DFT-r2SCAN predicts that Gd₂OSeF₂ (P6₃/m) has a minimum gadolinium–oxygen bond distance d_min of 2.28 Å, a minimum gadolinium–fluorine bond distance d_min of 2.39 Å and a minimum gadolinium–selenium bond distance d_min of 3.05 Å.
DFT-r2SCAN predicts that CeAu₂Ge₂ (C2/m) has a d_NN(Ge–Ge) of 2.45 Å, a minimum gold–germanium bond distance d_min of 2.61 Å and a minimum cerium–germanium bond distance d_min of 3.30 Å.
DFT-r2SCAN predicts that Hf5ZnIn4 (P4/mmm) has a minimum hafnium–zinc bond distance d_min of 2.87 Å, a d_NN(Hf–Hf) of 3.09 Å and a d_NN(In–In) of 3.09 Å.
DFT-r2SCAN gives VPd₈Zn₂ (C2/m) a minimum palladium–zinc bond distance d_min of 2.60 Å and a minimum vanadium–palladium bond distance d_min of 2.64 Å.
r2SCAN+U gives ZnFeGeO4 (P4122) a minimum germanium–oxygen bond distance d_min of 1.78 Å, a minimum zinc–oxygen bond distance d_min of 2.10 Å and a minimum iron–oxygen bond distance d_min of 2.12 Å.
r2SCAN+rVV10 gives Cs5KH6 (C2/m) a minimum potassium–hydrogen bond distance d_min of 2.92 Å and a minimum cesium–hydrogen bond distance d_min of 3.08 Å.
DFT-r2SCAN predicts that Bi2ScIrO8 (Cmmm) has a minimum iridium–oxygen bond distance d_min of 1.91 Å, a minimum scandium–oxygen bond distance d_min of 2.09 Å and a minimum bismuth–oxygen bond distance d_min of 2.15 Å.
DFT-r2SCAN gives ZrCrSi (I4/mmm) a minimum chromium–silicon bond distance d_min of 2.58 Å and a minimum zirconium–silicon bond distance d_min of 2.75 Å.
r2SCAN+rVV10 predicts that Cs₃Ca₂USe₆ (C2/m) has a minimum uranium–selenium bond distance d_min of 2.78 Å, a minimum calcium–selenium bond distance d_min of 2.97 Å and a minimum cesium–selenium bond distance d_min of 3.54 Å.
r2SCAN+rVV10 predicts that (H₃O)HSO₄ (P2₁2₁2₁) has a minimum hydrogen–oxygen bond distance d_min of 0.99 Å and a minimum sulfur–oxygen bond distance d_min of 1.45 Å.
DFT-r2SCAN gives Sr₂ZnBiN (P4/mmm) a minimum zinc–nitrogen bond distance d_min of 2.00 Å, a minimum strontium–nitrogen bond distance d_min of 2.75 Å and a minimum strontium–bismuth bond distance d_min of 3.40 Å.
DFT-r2SCAN predicts that Sc₂Se (C2/m) has a minimum scandium–selenium bond distance d_min of 2.70 Å.
DFT-r2SCAN predicts that LiGa(SeO₄)₂ (C2/m) has a minimum selenium–oxygen bond distance d_min of 1.60 Å, a minimum gallium–oxygen bond distance d_min of 1.93 Å and a minimum lithium–oxygen bond distance d_min of 1.98 Å.
DFT-r2SCAN gives Ba₈Zn₂In₃ (P2/m) a d_NN(Zn–Zn) of 2.50 Å, a d_NN(In–In) of 3.02 Å, a minimum barium–indium bond distance d_min of 3.45 Å and a minimum barium–zinc bond distance d_min of 3.51 Å.
DFT-r2SCAN gives Sc₄Ir₂Si (R3̄m) a minimum scandium–iridium bond distance d_min of 2.71 Å and a minimum scandium–silicon bond distance d_min of 2.83 Å.
DFT-r2SCAN predicts that Cu15Si4-type Li₁₅Ge₄ has a minimum lithium–germanium bond distance d_min of 2.63 Å and a d_NN(Li–Li) of 2.68 Å.
DFT-r2SCAN gives YFeSi (P6̄2m) a d_NN(Fe–Fe) of 2.48 Å, a minimum iron–silicon bond distance d_min of 2.51 Å and a minimum yttrium–silicon bond distance d_min of 2.85 Å.
r2SCAN+rVV10 predicts that C₃H₄Cl₂N₄O₄ (Cc) has a minimum nitrogen–chlorine bond distance d_min of 1.72 Å.
DFT-r2SCAN predicts that K₃EuSb₂O₆ (P3̄m1) has a minimum antimony–oxygen bond distance d_min of 1.93 Å, a minimum europium–oxygen bond distance d_min of 2.31 Å and a minimum potassium–oxygen bond distance d_min of 2.86 Å.
r2SCAN+U predicts that GeVO(PO₄) (P1̄) has a minimum phosphorus–oxygen bond distance d_min of 1.52 Å, a minimum germanium–oxygen bond distance d_min of 1.87 Å and a minimum vanadium–oxygen bond distance d_min of 1.96 Å.
DFT-r2SCAN gives Fe₂Co₅Ge (Pbam) a minimum iron–cobalt bond distance d_min of 2.39 Å, a minimum cobalt–germanium bond distance d_min of 2.42 Å and a d_NN(Co–Co) of 2.43 Å.
DFT-r2SCAN gives Sr₃PtIn₃ (C2/m) a minimum platinum–indium bond distance d_min of 2.74 Å, a d_NN(In–In) of 3.07 Å, a minimum strontium–platinum bond distance d_min of 3.25 Å and a minimum strontium–indium bond distance d_min of 3.41 Å.
DFT-r2SCAN predicts that Ce₂Ir₃Ge₅ (Ibam) has a minimum iridium–germanium bond distance d_min of 2.41 Å and a minimum cerium–germanium bond distance d_min of 3.00 Å.
r2SCAN+U+rVV10 gives NaAgMnBr₆ (P312) a minimum manganese–bromine bond distance d_min of 2.63 Å, a minimum silver–bromine bond distance d_min of 2.67 Å and a minimum sodium–bromine bond distance d_min of 2.95 Å.